DFT results

formula	space group	theory	unscreened free-carrier plasma energy ħω_p [eV]	minimum unscreened ħω_p over polarizations [eV]	lowest bulk plasmon energy [eV]	solar energy absorption of an opaque layer [%]	visible light transmittance of a 10 nm film [%]	spectral width of the hyperbolic regime [eV]
tetragonal Ga<sub>2</sub>Rh<sub>3</sub>Co	P4/mmm, #123	DFT (r2SCAN)	4.40	3.97	19.54	44	19	0.00